Calculated properties

PBEsol gives adsorbed Si* on the (0001) facet of hexagonal Ru (space group P6_3/mmc) (unreconstructed stepped (01-19) slab, B-type steps (close-packed, triangular microfacet) alternating with A-type, terraces 10.5 Å wide on average, Si adatom on an hcp site at the centre of the terrace, 3-fold coordinated by terrace Ru, 8.1 Å of step per adatom) a Δz above the unrelaxed top layer of the terrace of 1.65 Å and a shortest Si-Ru interatomic distance of 2.35 Å.